When SrCaHf2N4 (space group P4mm) (under biaxial strain of +0.8% in the (001) plane) is calculated with r²SCAN+D3(BJ) (remark: without LO-TO splitting), the highest-frequency Γ mode without LO–TO splitting is 768 cm⁻¹.
When Li3CeBi2 (space group P-3m1) is calculated with r²SCAN (remark: without LO-TO splitting), the highest-frequency Γ mode without LO–TO splitting is 352 cm⁻¹.
We ran r²SCAN on CrCu5 (space group P4/mmm) (cell parameters taken from CrNi5) (remark: without LO-TO splitting) and found that its highest-frequency Γ mode without LO–TO splitting is 329 cm⁻¹.
When chalcopyrite cadmium silicon phosphide (uniaxial [100] strain of +1.5%) is calculated with GGA-PBEsol (remark: without LO-TO splitting), the highest-frequency Γ mode without LO–TO splitting is 474 cm⁻¹.